transition-state theory on rev-vdW-DF2//r²SCAN+rVV10 (no better than guessing on published processes) predicts that the initial uptake of B2H6 with no inhibitor on bare Ge(100), with buckled dimers (p(2×2)) versus amorphous SiO2 with 4.1 OH per nm² (precursor at 10 Pa) (remark: this method missed its lab check on sticking probabilities; first steps on ideal surfaces, not a film's selectivity; one patch of a glass that a learned potential made; the limits are for a further step that takes 1 s or no time; the slab has a lower form; this approach missed its lab check on selectivity) has a lower bound on log10 of the ratio of the uptake rate on bare Ge to that on SiO2 at 400 °C of -1.1, a lower bound on log10 of the ratio of the uptake rate on bare Ge to that on SiO2 at 500 °C of -2.5, a lower bound on log10 of the ratio of the uptake rate on bare Ge to that on SiO2 at 600 °C of -3.6, a log₁₀ of the bare Ge to SiO2 uptake-rate ratio at 400 °C (upper limit) of 3.2, a log₁₀ of the bare Ge to SiO2 uptake-rate ratio at 500 °C (upper limit) of 2.9 and a log₁₀ of the bare Ge to SiO2 uptake-rate ratio at 600 °C (upper limit) of 2.7.